| Compound | Case | Functional | Remark | Result |
|---|---|---|---|---|
| bare Cu(111) | reaction Ru(tmm)(CO)3 → Ru(tmm)(CO)2* + CO* (Ru(tmm)(CO)3 = tricarbonyl(trimethylenemethane)ruthenium) at a full inhibitor layer of thiophene (bound by thiophene → C4H3S* + ½ H2; 4.7 per nm²), less one molecule per cell,, 1.48 nm² cell | optB88-vdW//r²SCAN+rVV10 | not checked against measurements; the inhibitors move aside, over an unknown barrier | final-state energy with products adsorbed, relative to reactants at infinite separation -0.09 eV |
| TiN(111) fully covered by F atoms sitting where the next N layer would be | reaction F* + MoCl5 → Cl* + MoFCl4, simulation cell cross-section 0.93 nm² | RPBE//r²SCAN+rVV10 | not checked against measurements | final-state energy with products adsorbed, relative to reactants at infinite separation 0.68 eV; ΔE, separated reactants → separated products 0.08 eV; ΔE_des (gaseous product) -0.59 eV |
| bare cubic-phase TaN(100) with a distortion | reaction C2H3O2* → C2H3O* + O* at a full inhibitor layer of acetic acid (bound by AcOH → C2H3O2* + ½ H2; 5.2 per nm²), simulation cell cross-section 1.54 nm² | rev-vdW-DF2//r²SCAN+rVV10 | r2SCAN+rVV10 missed its lab check on layers' densities and losses; the ideal slab's distortion is peculiar to this cell; the products may lie far above their lowest places | ΔE_rxn to the adsorbed products 1.76 eV |
| amorphous HfO2 with 6.7×10¹⁴ OH/cm² | reaction GaCl3 → GaCl2* + Cl* at a full inhibitor layer of (dimethylamino)trimethylsilane (bound by SiMe3(NMe2) + H* → SiC3H9* + C2H7N; 2.5 per nm²), less one molecule per cell,, simulation cell cross-section 1.19 nm² | rev-vdW-DF2//r²SCAN+rVV10 | not checked against measurements; one patch of a glass that a learned potential made | final-state energy with products adsorbed, relative to reactants at infinite separation -1.77 eV |
| amorphous Al2O3 with 7.2×10¹⁴ OH/cm² | reaction C8H11O2Si* + H2 → C8H12O2Si + H* at a full inhibitor layer of trimethoxy(phenyl)silane (bound by SiPh(OMe)3 + H* → SiC8H11O2* + CH4O; 1.8 per nm²), simulation cell cross-section 1.11 nm² | r²SCAN+rVV10 | this method missed its lab check on layers' densities and losses; one patch of a glass that a learned potential made; the slab has a lower form | ΔE, separated reactants → separated products 2.39 eV |
| Ru (0001), bare | reaction [C6H5FN]* + Ru(tmm)(CO)3 → [C6H5FN]Ru(tmm)(CO)2* + CO (Ru(tmm)(CO)3 = tricarbonyl(trimethylenemethane)ruthenium) at a full inhibitor layer of FC6H4NH2 (bound by FC6H4NH2 → C6H5NF* + ½ H2; 2.5 per nm²), less one molecule per cell,, simulation cell cross-section 1.57 nm² | optB88-vdW//r²SCAN+rVV10 | not checked against measurements | final-state energy with products adsorbed, relative to reactants at infinite separation -1.06 eV; ΔE, separated reactants → separated products 0.62 eV |
| bare Mo(110) | reaction MoF6 → MoF5* + F* at a full inhibitor layer of pyridine (bound by pyridine → C5H4N* + ½ H2; 4.6 per nm²), 1.54 nm² cell | optB88-vdW//r²SCAN+rVV10 | not checked against measurements | final-state energy with products adsorbed, relative to reactants at infinite separation -1.05 eV |
| a-MoO3 surface (4.1 OH nm⁻²) representing the native oxide of molybdenum | reaction Ru(EtCp)2 → C14H17Ru* + H* (by C-H scission; Ru(EtCp)2 = bis(ethylcyclopentadienyl)ruthenium) at a full inhibitor layer of butanethiol (bound by BuSH + OH* → C4H9S* + H2O; 4.1 per nm²), simulation cell cross-section 1.46 nm² | HSE06-D3(BJ)//r²SCAN+rVV10 | not checked against measurements; a surface atom is drawn up, over an unknown barrier; one patch of a glass that a learned potential made | final-state energy with products adsorbed, relative to reactants at infinite separation 0.44 eV |